| Formula | Symmetry | Case | Method | Remark | HSE06 limiting barrier height from GaAs at the most stable surface [eV] |
|---|---|---|---|---|---|
| SrNi4O8 | R-3m | (0001) surface | band alignment (HSE06, as a correction to r2SCAN+U) | about 1.3 eV more on a face of like energy | -2.06 |